Calculated properties

r²SCAN+rVV10 run on isolated Cu adatom on Cu(100) with in-surface Si at a concentration of 1/4 ML (remark: the added element's arrangement is assumed) finished: dTS(ad–Cu), shortest, lowest-barrier hop = 2.28 Å, vertical distance above the clean surface's outermost atom at the saddle of the minimum-barrier hop = 1.83 Å, Bader charge in the transition state (TS) of the easiest hop = 0.04 e, Hirshfeld spin moment (absolute value) of the diffusing adatom at the top of the lowest hopping barrier = 0.00 μ_B